First-principles data

a shorted capacitor of polar (Pca21) Hf0.5Zr0.5O2 (001) between Ti-ended TiN(111) electrodes, 8 cation planes thick, ordered alloy, rock-salt TiN strained to fit the film, abrupt single-domain model, polarization counted from cubic fluorite, with Mo in place of the metal of the electrode's first plane at its top interface, at the bottom electrode by spin-polarized r2SCAN+rVV10 on geometries relaxed without spin (remark: the same calculation in r2SCAN+rVV10 missed its lab check; includes any change in the interface's bonding) => ferroelectric modulation of the electron barrier height (polarisation away from minus towards the electrode) 0.57 eV
AlN, (Ge<sub>Al</sub> + B<sub>Al</sub>) complex, charge 0, spin 1/2, about C1 symmetry, nucleus: N with 3 Al at 1.88 to 1.90 Å and 1 Ge at 1.95 Å, 1.95 Å from the atom with the most spin by DD-PBE0 on HSE06 geometries (remark: this charge is never the stable one) => ¹⁴N isotropic hyperfine coupling constant 31.1 MHz, ¹⁴N anisotropic hyperfine constant b (A∥ = a + 2b) 2.98 MHz, C<sub>Q</sub>(¹⁴N) 1.56 MHz, local spin population from Voronoi analysis 0.066 electrons
anatase TiO<sub>2</sub>(001) hydroxylated to 4.7 terminal OH groups/nm², surface Ti atom (bonded to 5 O, and to N of the adsorbate; 1.6 Å below the adsorbate-free surface's top heavy atom) beside intact adsorbed benzotriazole, coverage 0.78 per nm² by r2SCAN ΔSCF on r2SCAN+rVV10 geometries (remark: its lab check passed, but had no case like this; the real surface's full reconstruction is left out; less sure for a transition metal in a compound) => Ti 2p3/2 chemical shift referenced to the substrate's own Ti 2p3/2 line -0.03 eV, ΔBE_initial(Ti 2p3/2) vs. substrate peak -0.14 eV, core-hole screening contribution to the Ti 2p3/2 BE shift relative to the substrate signal 0.11 eV
wurtzite-type GaN with zinc substituted on 8.33% and zirconium on 8.33% of the cation sites, (0001) film at +2% biaxial strain, one quasi-random Ga40Zn4Zr4N48 cell, single domain by LDA (remark: not checked against measurements) => stiffness coefficient C11 301 GPa, stiffness coefficient C12 115 GPa, stiffness coefficient C13 102 GPa, stiffness coefficient C33 302 GPa, stiffness coefficient C44 87 GPa
baddeleyite (ZrO<sub>2</sub>), (Ta<sub>Zr</sub> + Sr<sub>Zr</sub>) complex, charge -2, spin 1/2, about C1 symmetry, nucleus: Ta with 7 O at 1.95 to 2.27 Å, part of the defect and with the most spin by DD-PBE0 on HSE06 geometries (remark: transition-metal guests' couplings missed their lab check; the orbital term is left out, and may be large; the isotropic part lacks core polarization) => dipolar hyperfine coupling constant of ¹⁸¹Ta (T in A∥ = a<sub>iso</sub> + 2T) -66.2 MHz
reaction H2O* + O* → 2 OH* on Al/Rh-terminated RhAl(110) precovered with 6.9 Al(CH3) per nm², 1.01 nm² cell by RPBE//rev-vdW-DF2 (remark: the surface itself rearranges; the layer rearranges into a higher form than its reference, and a lower one may exist; an adsorbed state may be short-lived) => reverse activation barrier from the separately adsorbed products 1.45 eV
antipolar orthorhombic (Pbca) HfO2 with Ce on 12.5% of the cation sites, clamped to the polar phase's (001) plane at +2% biaxial strain, in its own lowest orientation, one quasi-random Hf28Ce4O64 cell by HSE06 on r2SCAN+rVV10 geometries (remark: not checked against measurements) => ΔE vs. polar Pca21 film -3.8 meV per formula unit
an extra Cl atom in amorphous W4N, in one cell, at the most stable site, with nearby atoms W 2.39, W 2.43, W 2.53, W 2.54, W 2.55, W 2.61, W 2.95 Å away, without zero-point energy by r2SCAN (remark: not checked against measurements; a most stable site has a host atom moved to another place, and a lower one may have been missed; a learned potential made the glass) => ΔE<sub>sol</sub> per atom from Cl<sub>2</sub>(g) at the lowest-energy site 0.91 eV
amorphous Ga-Zn mixed oxide with a molar Ga-to-Zn ratio of 5:1, O atom (bonded to 2 Ga and 1 Zn at 1.81 to 2.02 Å), defect-free, quenched sample 3 by LAK on r2SCAN geometries (remark: such values missed their lab check; a learned potential made the glass) => C_Q (e²qQ/h) of ¹⁷O 3.81 MHz
a Ga dangling bond (backed by three N) with Si in place of the Ga near the interface of Si3N4 on the polar faces of GaN, 0.6 Å into the GaN from interface 1, the Ga face, (0001), of GaN against Si3N4 by r2SCAN (remark: one site in one model; not checked against measurements) => passivation reaction energy (negative if exothermic) exchanging atoms with Si and α-Ga (Fermi level at mid-gap of GaN) -0.20 eV
AlInS<sub>2</sub>Se in a single α-In<sub>2</sub>Se<sub>3</sub>-type layer with bottom-up stacking S, Al, Se, In, S, relaxed from a polar start, fourfold metal below and sixfold above by PBEsol with spin-orbit coupling (remark: not checked against measurements; another form is lower than the polar one) => E<sub>VBM</sub>(Γ) − E<sub>vac</sub> (top side) -6.304 eV, conduction band edge at Γ with respect to the vacuum level above the slab -5.371 eV
the reaction CH3CH2I* → CH2CH2I* + H* on Ru(0001) precovered with 5.9 Cl per nm², 1.02 nm² cell by optB88-vdW//rev-vdW-DF2 (remark: the same calculation in rev-vdW-DF2 missed its lab check on clean surfaces' barriers; the barrier may be too high, as the path starts above the reactants' lowest state; the clean surface's value is doubtful) => transition-state energy relative to that on the clean surface, both referenced to the gas phase 1.25 eV